{"compound": "SnGeSi4", "space_group": "P3m1, no. 156", "method": "SCAN", "m_e* [m_0]": 0.31}
{"compound": "CeZr3O8", "space_group": "Pm-3m", "method": "GGA-PBEsol", "remark": "doubtful", "m_e* [m_0]": 8.74}